Calculated properties

1. amorphous HfAl2O5, reaction Hf-O + H2 → Hf-H + H-O of one molecule with one Hf-O bond, at one 2.11 Å bond picked as typical, with the attacked Hf bonded to 8 O, and the leaving O to 2 Al and 1 Hf at angles of 106° and 113° to the bond, with the molecule beside it, before it reacts: r2SCAN+rVV10 (remark: a learned potential made the glass; other bonds change too) distance from the attacked Hf to the leaving O 2.11 Å, distance from the attacked Hf to the molecule's attacking H 2.13 Å, distance from the molecule's attacking H to the transferred H 0.77 Å, distance from the leaving O to the transferred H 2.98 Å
2. acidic Ge–O hydrolysis (cluster: Ge(OH)₃-OGe(OH)₃, model for: GeO₂, etchant: aq. H₃O⁺), 4 further explicit waters, etchant at 1 mol/L, associative path: B3LYP-D4/C-PCM (remark: this method missed its lab check; probably too high, as the hydronium must stay beside the bond) Gibbs energy rise at 25 °C (between the two points that set ωB97M-V's barrier) 33.8 kJ/mol
3. rearranged configuration of F-bearing a-HfO₂ after HF adsorption at 6.7 molecules/nm², removal of one surface atom as H2O(g), 1.20 nm² cell: HSE06//r2SCAN+rVV10 (remark: not checked against measurements; a rebuilt layer, which a real surface needn't reach; an upper bound; one patch of a glass that a learned potential made) removal energy (at the easiest site found, with any ligands taken from the surface) 0.96 eV
4. TiN(111)–orthorhombic Hf₀.₅Zr₀.₅O₂–TiN(111) sandwich structure with its oxygen content raised by 5.6 atoms/nm², Ti atom (bonded to 3 N at 2.01 to 2.09 Å, 2 O at 2.11 to 2.36 Å and 1 F at 2.56 Å; bonded to the added F; in the electrode's outer plane that the polarization points towards) at interstitial F (2.4 Å into the orthorhombic Hf0.5Zr0.5O2 from the electrode's outer plane that the polarization points towards) in a stack: LAK ΔSCF on r2SCAN geometries (remark: atoms' shifts narrowly missed their lab check; one small model of the interface; the oxide has a head-to-head domain wall) core-level Ti 2p3/2 binding energy (from the Fermi level, calibrated to one measured line) 454.73 eV, core-level Ti 2p binding-energy shift (relative to the mean line inside the electrode without the defect) -0.30 eV
5. rock-salt TaC (space group Fm-3m), Pt on Ta's site: DFT (r2SCAN) (remark: not checked against measurements) isotropic principal value of the elastic dipole (positive if it expands the crystal) 2.5 eV
6. thermal ALD cycle Ni(CH₂CHCH₂)₂ → purge → SiCl₄ → purge → H₂ → purge for NiSi on the Ni/Si-terminated (111) surface of NiSi, doses: 10 Pa for 2 s then 100 Pa for 10 s then 100 Pa for 10 s, with 5 s purges: a mean-field microkinetic model on rev-vdW-DF2 (worse than guessing on published processes) (remark: this model missed its lab check; growth from the precursor alone may be false; the model has no sink for the precursor's carbon, so any that stays limits growth; no growth of NiSi, with solid C favoured; that may be false, as this functional puts deposition too far uphill; not yet steady) net Ni growth per cycle (200 °C) 0.10 atoms/nm², net Si growth per cycle (200 °C) 0.017 atoms/nm²
7. cleavage of the Si–N bond in the cluster model Si(OSiH₃)(NH₂)₂–NHSiH₃ of silicon oxynitride by OH⁻ and N(CH₃)₄⁺ in water, 3 further explicit waters, etchant at 1 mol/L, its parts already together, associative path: ωB97M-V/SMD//B3LYP-D4 (remark: this method missed its lab check; the change with temperature is unreliable; probably overstates the barrier, as another protonated group would leave first; ωB97M-V's Si-N barriers are far below those from measured etch rates) Gibbs energy barrier at 80 °C (largest rise from the reactants or any minimum reached first, even off the path) 61.9 kJ/mol, log10 of the Eyring rate per bond in s⁻¹ (80 °C, 1 mol/L of preassociated etchant) 3.7
8. corundum (alumina), pair made of a substitutional lanthanum impurity at the aluminum site and a substitutional magnesium impurity at the aluminum site, charge 0, spin 1/2, about C1 symmetry, nucleus: Al with 6 O at 1.85 to 1.97 Å, 1.86 Å from the atom with the most spin: hybrid DFT (HSE06) (remark: the isotropic part lacks core polarization) principal ²⁷Al hyperfine value (smallest in size) -10.2 MHz, principal ²⁷Al hyperfine value (middle in size) -12.0 MHz, principal ²⁷Al hyperfine value (largest in size) -12.8 MHz